YSb in P4/mmm was studied in GGA-PBEsol, where its density equals 6.655 g/cm^3, its a-axis length equals 3.730 Å, its c lattice constant equals 3.778 Å and its average Y-site bond length (12 nearest neighbors) equals 3.406 Å. Measurements on YSb (Fm-3m) find a density of 5.97 g/cm³ (298 K).
Within r²SCAN, B4BiAsSb2 in Amm2 is found to have a density of 6.720 g/cm^3, a mean NN distance of 2.185 Å, an a-axis length of 3.679 Å, a unit-cell parameter b of 7.368 Å, a c lattice constant of 10.40 Å and an average Bi-site bond length (4 nearest neighbors) of 2.315 Å.
Within HSE06+D3, La2In2SeS5 in Cm is found to have a density of 4.408 g/cm^3, a mean NN distance of 2.592 Å, an a-axis length of 19.81 Å, a unit-cell parameter b of 4.196 Å, a c lattice constant of 7.275 Å and a lattice parameter β (conventional cell) of 111.5 °.
Within r²SCAN, Ti3GeO in Pm-3m is found to have a density of 5.621 g/cm^3, a mean NN distance of 2.216 Å, an a-axis length of 4.094 Å and an average Ge-site bond length (12 nearest neighbors) of 2.895 Å.